Calculated properties

- A15 Mo3Ir, +2% strain along the [111] axis, no transverse cell relaxation: HSE12 computed band gap 0.00 eV; vs experimental value: unstrained Mo3Ir (Pm-3n): band gap = 0 eV (a metal, no gap)
- strontium carbonate (#160): MACE-MPA-0 (machine-learned potential) bulk elastic modulus 52 GPa; vs experimental value: SrCO3 (strontianite (aragonite type), Pnma): bulk modulus = 59 GPa (single crystal, 298 K, adiabatic, from single-crystal stiffnesses, Brillouin spectroscopy)